Compound  Symmetry  System  Functional  Result
GaBrI2  P-1  at 2 GPa  rVV10  lowest zone-center optical phonon frequency (negative if imaginary) 34.07 cm⁻¹
MgCuAl4  C2/m  on the lattice of MgAgAl4  HSE06 hybrid DFT  lowest zone-center optical phonon frequency (negative if imaginary) 33.70 cm⁻¹
CaMg₂S₃  No. 71  -  GGA-PBEsol  lowest zone-center optical phonon frequency (negative if imaginary) 140.4 cm⁻¹; direction-averaged optical dielectric constant 5.473; long-wavelength index of refraction (isotropic average) 2.340
MgZn₄Se₂Te₃  No. 160  with the lattice vectors of MgCd₄Se₂Te₃  GGA-PBEsol  lowest zone-center optical phonon frequency (negative if imaginary) 29.20 cm⁻¹